Simulation summary

PBEsol on HSE06 geometries run on hexagonal lanthanum oxide (P-3m1), interstitial oxygen, net charge +1, spin state S = 1/2, defect symmetry ~Ci (remark: this charge is never the stable one) finished: spin population summed over all La atoms = 0.03 electrons, spin population summed over all O atoms = 0.97 electrons